Calculated properties

Task: estimate the r2SCAN+rVV10 result for monoclinic Ba2AgZnN in P2_1/m.
Answer: hydrostatic bulk modulus 30.5 GPa

Q: What does r2SCAN give for orthorhombic Sr2Si5N8 in Pmn2_1?
A: The hydrostatic bulk modulus is 169 GPa.

Q: What does r2SCAN give for monoclinic Ti4Ir2In5 in P2/m?
A: The hydrostatic bulk modulus is 113 GPa.

Task: estimate the r2SCAN result for orthorhombic Sc6NiIr5 in Cmmm.
Answer: hydrostatic bulk modulus 167 GPa

Task: estimate the r2SCAN result for trigonal Ba3LaNb2O9 in P-3m1.
Answer: hydrostatic bulk modulus 125 GPa

Task: estimate the r2SCAN result for CaGeS2 in Pmc21.
Answer: hydrostatic bulk modulus 43.1 GPa

Task: estimate the r2SCAN result for triclinic CePt5Sb in P-1.
Answer: hydrostatic bulk modulus 175 GPa

Q: What does r2SCAN give for trigonal ordered Ba1.5Sr0.5SiO4 in P-3m1?
A: The hydrostatic bulk modulus is 81.6 GPa.